Simulation summary

HfHSeI (R3m) | r2SCAN+rVV10 shifted to the HSE06 gap | static refractive index n(0) 2.79 | ε_inf 7.81 | index of refraction n for 589 nm light 3.03 | Δn(λ → ∞) 0.143 | Δn at 589 nm 0.207 | E_onset (direct absorption, α = 1/μm) 2.95 eV
CaTi2O4 (Cmcm) | r2SCAN+U shifted to the HSE06 gap | static refractive index n(0) 2.15 | ε_inf 4.63 | index of refraction n for 589 nm light 2.26 | Δn(λ → ∞) 0.018 | Δn at 589 nm 0.048 | E_onset (direct absorption, α = 1/μm) 2.26 eV
Tl2Ti2O5 (C2/m) | r2SCAN shifted to the HSE06 gap | static refractive index n(0) 2.27 | ε_inf 5.14 | index of refraction n for 589 nm light 2.37 | Δn(λ → ∞) 0.205 | Δn at 589 nm 0.225 | Abbe number 16
C15H16O3S (Pc) | r2SCAN+rVV10 shifted to the HSE06 gap | static refractive index n(0) 1.79 | ε_inf 3.22 | index of refraction n for 589 nm light 1.84 | Δn(λ → ∞) 0.318 | Δn at 589 nm 0.366 | Abbe number 22